Compound, Functional, Shortest distance to an V atom at the transition state of the lowest-barrier hop [angstrom], "Adatom height at the transition state of the easiest hop, relative to the clean surface's outermost atom [angstrom]", net Bader charge at the saddle point of the lowest-energy hopping path [e], Magnitude of the adatom's Hirshfeld spin moment at the transition state of the lowest-barrier hop [Bohr magnetons]
single nickel atom on the (110) face of vanadium, DFT (PBEsol), 2.23, 1.71, -0.57, 0.00